Computed values

[DFT (r2SCAN)] bixbyite In2O3, Ta substitutional on In, Wyckoff 24d, CN = 6 (O), d_avg = 2.19 Å: dNN(Ta–O) at q = +2 = 1.97 Å, Ta displacement from the ideal lattice site, charge state +2 = 0.01 Å
[DD-RSH-CAM] HfZrO4 in P-1, Ta on Zr's site, an ordered alloy: dNN(Ta–O) at q = +1 = 1.94 Å, Ta displacement from the ideal lattice site, charge state +1 = 0.02 Å, dNN(Ta–O) at q = 0 = 2.02 Å, Ta displacement from the ideal lattice site, charge state 0 = 0.03 Å, dNN(Ta–O) at q = -1 = 2.10 Å, Ta displacement from the ideal lattice site, charge state -1 = 0.07 Å
[DD-RSH-CAM] hexagonal La2O3, Ta substitutional on La: dNN(Ta–O) at q = -3 = 1.95 Å, Ta displacement from the ideal lattice site, charge state -3 = 0.46 Å, dNN(Ta–O) at q = -4 = 1.96 Å, Ta displacement from the ideal lattice site, charge state -4 = 0.46 Å
[hybrid DFT (HSE06)] hexagonal GeO2, Ta interstitial defect (remark: this charge state isn't settled): dNN(Ta–O) at q = +5 = 1.79 Å
[DD-RSH-CAM] rutile (TiO2), Ta substitutional on Ti: dNN(Ta–O) at q = +1 = 1.96 Å, Ta displacement from the ideal lattice site, charge state +1 = 0.00 Å, dNN(Ta–O) at q = 0 = 1.95 Å, Ta displacement from the ideal lattice site, charge state 0 = 0.02 Å